DFT results

At the DFT-PBEsol level, a (1 0 0)-oriented surface of RuFeIr₃ in C2/m, No. 12 (9.7 Å thick layer) shows a surface energy of 3.2 J/m2.
According to DFT-r2SCAN, YFe4P10Se2 in Imm2 (close pair) has a calculated E_gap (HOMO-LUMO) of 0.000 eV.
At the PBEsol+DMFT level, Pt substituting for Ni (site 1 of 2) in Mg2Ni3O8 in C2/m (1 in 6) shows a highest long-lived on-site d-electron moment in the paramagnetic (PM) phase of 0.043 μ_B and a largest instantaneous d-electron local moment of 1.179 μ_B.
According to DFT-HSE06, Ba4Mg4As3PO2 in Amm2 has a mean separation ⟨d⟩ between phosphorus and its 8 closest neighbors of 3.040 Å.
According to N12, BaSr2Zn4 in Immm (remark: doubtful: it includes the strain energy of another functional's geometry) has a formation enthalpy of -0.1 eV/atom.
At the SevenNet-0 (machine-learned potential) level, Ba₂MnSi₃ in Fmmm, No. 69 shows a Voigt–Reuss–Hill shear modulus of 20.85 GPa, a Young's modulus (Voigt–Reuss–Hill average) of 54.03 GPa, a highest zone-center phonon frequency of the computed cell of 313.7 cm-1, a Voigt-Reuss-Hill Poisson ratio ν_VRH of 0.296, a polycrystalline longitudinal sound velocity of 4.048 km/s and a vt (polycrystal) of 2.180 km/s.
At the DFT-HSE06 level, neutral sulfur on the phosphorus site (S(P)) in a sheet of CaPS₃ (40 atoms per supercell) (remark: doubtful) shows an ionization energy of 5.8 eV.
At the optB86b-vdW level, TaMo3S7Se in P3m1 shows a density of electronic states g(E) within roughly 0.4 eV on either side of the Fermi level of 0.197 states/eV per atom.
At the SevenNet-l3i5 (machine-learned potential) level, the (010) surface of LaCo2Ga5 in Immm (6.8 Å film) shows a surface energy of 1.0 J/m2.
At the DFT-PBEsol level, a (0 1 0)-oriented surface of Hf₆In₅Sb in Cmmm, No. 65 (13.2 Å thick layer) shows a calculated band gap of 0.0 eV.
According to vdW-DF3-opt2, the (11-20) surface of AlB2 in P6/mmm (6.0 Å film) has a density of electronic states g(E) within roughly 0.2 eV on either side of the Fermi level of 0.243 states/eV per atom.
According to optB88-vdW, Ta₃Mo₅ in Im3̄m, No. 229 has a density of electronic states g(E) within roughly 0.4 eV on either side of the Fermi level of 0.575 states/eV per atom.